Computed values

gaseous SiEtCl, name: chloro(ethyl)silicon by G0W0@ωB97X-D3(BJ)//ωB97X-D3(BJ) (remark: not checked against measurements) → binding energy of occupied level 9 (counted from the highest, with levels of like energy grouped) 20.8 eV, binding energy of occupied level 10 (counted from the highest, with levels of like energy grouped) 24.4 eV, binding energy of occupied level 11 (counted from the highest, with levels of like energy grouped) 25.1 eV